Simulation summary

Al4BP4Sb (space group R3m), at 3 GPa | PBEsol (remark: without LO-TO splitting) | highest zone-center phonon 547 cm-1
Sb2S2Te (space group R-3m) | PET-OMAD-S+D3(BJ) (machine-learned potential) | shear modulus (Hill average) 22.25 GPa | Young's modulus (Hill average) 57.41 GPa | elastic constant C11 76.87 GPa | elastic constant C12 28.01 GPa | elastic constant C13 34.57 GPa | elastic constant C33 62.55 GPa
Cd2Zn3S2Se3 (space group Imm2), +1.5% isotropic strain within the (001) plane | RS-DDH | computed band gap 2.1 eV
NaLiHgF6 (space group P312) | PBEsol | formation energy -1.7 eV/atom
Zr6CdGa (space group Pm-3) | PBEsol | density of states within about 0.2 eV of the Fermi level 0.574 states/eV per atom | shear modulus (Hill average) 61.69 GPa | Young's modulus (Hill average) 155.6 GPa | elastic constant C11 219.9 GPa | elastic constant C12 53.18 GPa | elastic constant C44 50.34 GPa
CdHg5Se3Te3 (space group P3m1) | r2SCAN | volume 32 Å³/atom
ZrTaSn2S8 (space group C2/m) | r2SCAN | density of states within about 0.4 eV of the Fermi level 0.247 states/eV per atom
SrCuGe2Si (space group I4mm) | PBEsol | resistivity times mean free path, ρλ (along c) 57.75 10⁻¹⁶ Ω m²
Rb2SeCl4IBr (space group I4mm), +1.5% [100]/[001] shear strain | MACE-MPA-0 (machine-learned potential) (remark: doubtful: the cells may differ in a second way, such as a distortion that only some of them made, so their differences needn't come from the stated change) | energy relative to the unstrained cell -2.360 meV/atom | shear stress 0.004 GPa
PbCdSn2Se4 (space group Pmmm), +1.12% [100]/[010] shear strain | r2SCAN | mean distance to the nearest neighbour 2.926 Å | shortest distance from Sn to its first shell of neighbours 2.944 Å | longest distance from Sn to its first shell of neighbours 3.020 Å
LiTiTe2 (space group P-3m1) | PBEsol | lowest optical phonon at the zone centre (negative if imaginary) 107.5 cm⁻¹
GeSc2STe3 (space group R3m), -0.5% biaxial strain in the (0001) plane | r2SCAN+rVV10 | volume 26 Å³/atom